First-principles data

Within optB88-vdW//rev-vdW-DF2, hfacH* → hfac* + H* on Rh(100) (Hhfac: hexafluoroacetylacetone (enol), hfac: hexafluoroacetylacetonate) (remark: the same calculation in rev-vdW-DF2 missed its lab check) is found to have a transition-state energy relative to the adsorbed reactant of 0.93 eV and a transition-state energy referenced to the vapor-phase reactant of -1.54 eV.
decomposition of adsorbed CH2C to adsorbed CH2 and adsorbed atomic carbon on Co/Si-terminated CoSi2(110) was studied in RPBE//rev-vdW-DF2, where its transition-state energy relative to the adsorbed reactant equals 1.59 eV.
the reaction HCN* → CH* + N* on Si-terminated TaSi2(10-12) precovered with 7.9 Si per nm² (1.53 nm² cell) was studied in rev-vdW-DF2 (remark: this method missed its lab check on clean surfaces' barriers), where its transition-state energy relative to the adsorbed reactant equals 1.11 eV, its transition-state energy referenced to the vapor-phase reactant equals -0.42 eV and its ΔΔE_TS (covered − clean, each vs. gas phase) equals 0.79 eV.
the surface reaction SiH2Cl2* → SiH2Cl* + Cl* over CoSi(100) (Co/Si termination) at an acac coverage of 2.6 per nm² (1.56 nm² cell, acac: acetylacetonate) was studied in rev-vdW-DF2 (remark: this method missed its lab check on clean surfaces' barriers; it may split as it lands; the barrier may be too low, as DFT didn't follow the whole path), where its transition-state energy relative to the adsorbed reactant equals 0.95 eV.
Ru(dmbd)(CO)3(ads) → Ru(CH3C(CH)C(CH2)CH3)(CO)3(ads) + H(ads) on Ru(0001) bearing 3.8 CO per square nanometre (1.59 nm² cell, dmbd: 2,3-dimethylbutadiene) was studied in optB88-vdW//rev-vdW-DF2 (remark: the same calculation in rev-vdW-DF2 missed its lab check on clean surfaces' barriers; a ligand is bound by another atom than usual; an adsorbed state may be short-lived), where its transition-state energy relative to the adsorbed reactant equals 0.40 eV.
Within r²SCAN+rVV10//rev-vdW-DF2, the reaction Zn(C2H5)F* → Zn(C2H5)* + F* on Pt(111) (remark: the same calculation in rev-vdW-DF2 missed its lab check) is found to have a transition-state energy relative to the adsorbed reactant of 0.41 eV and a transition-state energy referenced to the vapor-phase reactant of -1.18 eV.
Within optB88-vdW//rev-vdW-DF2, Ru(C6H6)* → Ru* + C6H6* on the Al-terminated RuAl(100) surface with 9.3 Al nm⁻² preadsorbed (cell cross-section 1.07 nm^2) (remark: the same calculation in rev-vdW-DF2 missed its lab check on clean surfaces' barriers; only an estimate, as no saddle converged) is found to have a transition-state energy relative to the adsorbed reactant of 0.88 eV and an Ea of the reverse step, with the products adsorbed apart as the reference of 0.27 eV.
SiH2I2* dissociation into SiHI2* and H* on the Si-terminated (112) surface of tetragonal MoSi2 with 14.5 preadsorbed F atoms per nm² (cell cross-section 1.24 nm^2) was studied in optB88-vdW//rev-vdW-DF2 (remark: the same calculation in rev-vdW-DF2 missed its lab check on clean surfaces' barriers; the surface itself rearranges; an adsorbed state may be short-lived; the layer has a lower arrangement that the search missed; the layer rearranges into a higher form than its reference, and a lower one may exist; may include a further rebuilding of the surface), where its transition-state energy relative to the adsorbed reactant equals 1.31 eV.
Within r²SCAN+rVV10//rev-vdW-DF2, the reaction Sc(acac)3* → Sc(CH3C(O)CHC(CH2)O)(acac)2* + H* on Sc/Si-terminated ScSi(010) (axes c < a < b) (acac: acetylacetonate) (remark: the same calculation in rev-vdW-DF2 missed its lab check) is found to have a transition-state energy relative to the adsorbed reactant of 0.74 eV and a transition-state energy referenced to the vapor-phase reactant of -4.87 eV.
the reaction CH3CHCH* → CH3CCH* + H* on Al/Cu-terminated θ-CuAl2(101) was studied in RPBE//rev-vdW-DF2, where its transition-state energy relative to the adsorbed reactant equals 1.37 eV.
Within rev-vdW-DF2, the elementary step *Ti(CH3)2 → *Ti(CH2)(CH3) + *H on the Si/Ti-terminated (131) facet of TiSi2 (C54 structure, a < b < c) (remark: this method missed its lab check; the barrier may be too low, as DFT didn't follow the whole path) is found to have a transition-state energy relative to the adsorbed reactant of 1.00 eV.
Within optB88-vdW//rev-vdW-DF2, the reaction Hf(NH3)(Cp)* → Hf(NH3)* + (Cp)* on Hf/N-terminated HfN(100) (remark: the same calculation in rev-vdW-DF2 missed its lab check; only an estimate, as no saddle converged) is found to have a transition-state energy relative to the adsorbed reactant of 1.75 eV.
dissociation of adsorbed cyclo[C(CH3)CH2CH2CH2CH] into cyclo[C(CH3)CH2CH2CHCH]* and H* on Ir(100) was studied in optB88-vdW//rev-vdW-DF2 (remark: the same calculation in rev-vdW-DF2 missed its lab check), where its transition-state energy relative to the adsorbed reactant equals 0.45 eV and its transition-state energy referenced to the vapor-phase reactant equals -1.29 eV.
Within r²SCAN+rVV10//rev-vdW-DF2, the reaction TaH3(NH3)Cp2* → TaH2(NH3)Cp2* + H* on N-terminated ε-TaN(10-11) (remark: the same calculation in rev-vdW-DF2 missed its lab check; an adsorbate's ring lies on the surface, and has nearly left its metal; a lower path, on which other bonds change too, may exist) is found to have a transition-state energy relative to the adsorbed reactant of 0.47 eV.
Within r²SCAN+rVV10//rev-vdW-DF2, the reaction Al(CH3CH(CH2)CH3)I* → Al(CH3CH(CH2)CH3)* + I* on Al/Cu-terminated η2-CuAl(001) (axes b < c < a) (remark: the same calculation in rev-vdW-DF2 missed its lab check) is found to have a transition-state energy relative to the adsorbed reactant of 0.20 eV.
Within optB88-vdW//rev-vdW-DF2, the reaction Rh(CH2CHCH2)(CO)2* → Rh(CH2CHCH2)(CO)* + CO* on Al/Rh-terminated RhAl(110) precovered with 15.8 Rh per nm² (1.01 nm² cell) (remark: the same calculation in rev-vdW-DF2 missed its lab check on clean surfaces' barriers; it may split as it lands) is found to have a transition-state energy relative to the adsorbed reactant of 0.12 eV.
Within r²SCAN+rVV10//rev-vdW-DF2, CHCHCCHCHCHC(ads) → CHCCHCHCHC(ads) + CH(ads) on NiSi(010) (Ni–Si termination, axis order b < a < c) (remark: the same calculation in rev-vdW-DF2 missed its lab check; the surface itself rearranges; the barrier may be too low, as DFT didn't follow the whole path) is found to have a transition-state energy relative to the adsorbed reactant of 1.44 eV.
Within RPBE//rev-vdW-DF2, the reaction MoCp2Cl2* → MoCp2Cl* + Cl* on Mo(110) precovered with 1.7 (Cp) per nm² (cell cross-section 1.75 nm^2) (remark: an adsorbed state may be short-lived; the path may rise further; only an estimate, as no saddle converged; further bonds break past the saddle) is found to have a transition-state energy relative to the adsorbed reactant of 0.58 eV.
Within optB88-vdW//rev-vdW-DF2, cyclo[CH2CH2CH2CH2CH2]* → cyclo[CH2CH2CH2CH2CH]* + H* on the Al-terminated D0_23-ZrAl3(110) surface (remark: the same calculation in rev-vdW-DF2 missed its lab check) is found to have a transition-state energy relative to the adsorbed reactant of 1.34 eV and a transition-state energy referenced to the vapor-phase reactant of 0.86 eV.
Within r²SCAN+rVV10//rev-vdW-DF2, the reaction Ni(dmap)2* → Ni(dmap)* + dmap* on Al-terminated NiAl(100) (dmap: 1-dimethylamino-2-propoxide) (remark: the same calculation in rev-vdW-DF2 missed its lab check; a bond is so stretched that an adsorbate may be little more than its pieces) is found to have a transition-state energy relative to the adsorbed reactant of 0.26 eV.
AlCl3(ads) → AlCl2(ads) + Cl(ads) on Me-amd-precovered (2.5 nm⁻²) Al/Sc-terminated Al3Sc(111) (2.03 nm² cell, Me-amd: N,N'-dimethylacetamidinate) was studied in optB88-vdW//rev-vdW-DF2 (remark: the same calculation in rev-vdW-DF2 missed its lab check on clean surfaces' barriers; the layer rearranges into a higher form than its reference, and a lower one may exist; the saddle has no imaginary mode on a rigid slab), where its transition-state energy relative to the adsorbed reactant equals 0.46 eV.
Within RPBE//rev-vdW-DF2, the reaction Ru(PF3)2* → Ru(PF3)* + PF3* on Ru/Si-terminated CsCl-type RuSi(110) precovered with 6.2 P per nm² (cell cross-section 0.97 nm^2) (remark: the surface itself rearranges; the layer rearranges into a higher form than its reference, and a lower one may exist) is found to have a transition-state energy relative to the adsorbed reactant of 0.94 eV and an Ea of the reverse step, with the products adsorbed apart as the reference of 0.51 eV.
the reaction Pt(CH2CHCH2)2* → Pt(CH2CHCH2)(CH2CHCH)* + H* on Si-terminated PtSi(011) (axes b < a < c) precovered with 5.7 I per nm² (1.58 nm² cell) was studied in optB88-vdW//rev-vdW-DF2 (remark: the same calculation in rev-vdW-DF2 missed its lab check on clean surfaces' barriers; the surface itself rearranges; the layer rearranges into a higher form than its reference, and a lower one may exist; an adsorbed state may be short-lived; only an estimate, as no saddle converged), where its transition-state energy relative to the adsorbed reactant equals 1.13 eV.
Within RPBE//rev-vdW-DF2, loss of one I atom from adsorbed SiBr2I2 to the surface, forming SiBr2I* and I*, on Si-terminated Mo5Si3(110) (remark: a much lower path may exist; DFT didn't follow the whole path) is found to have a transition-state energy relative to the adsorbed reactant of 1.09 eV and a transition-state energy referenced to the vapor-phase reactant of 0.47 eV.